Calculated properties

compound  space group  system  method  remark  result
CaBiCoO₅  P2₁/c, monoclinic  -  r2SCAN+U and HSE06  -  max. polar LO freq. 702 cm-1
LiB6C  Amm2  at 300 K  r²SCAN  -  cubic force at classical thermal amplitudes (% of harmonic) 12; four-phonon scattering as a percentage of all scattering of heat-carrying phonons 4; coherences' conductivity κC as a percentage of total lattice thermal conductivity 1
Al₄TiO₈  C2/m, monoclinic  absolute temperature 600 K  r²SCAN  -  50% thermal conductivity accumulation frequency at 100 nm grain size 176 cm-1; 90% thermal conductivity accumulation frequency at 100 nm grain size 454 cm-1
hexagonal diplatinum silicide  -  -  r2SCAN + spin-orbit coupling  The undoped crystal's own electrons and holes change the coefficient by 10 μV/K or more up to 10²¹ per cm³ at 300 K, up to 10²¹ at 600 K and up to 10²¹ at 900 K, and the second set's often at heavier doping and lower temperature too. Those values hang on the overlap, and on giving electrons and holes the same relaxation time. HSE06 gives these bands no gap  intrinsic carrier density at 300 K 1.8e+21 per cm³; intrinsic carrier density at 600 K 1.9e+21 per cm³; intrinsic carrier density at 900 K 1.9e+21 per cm³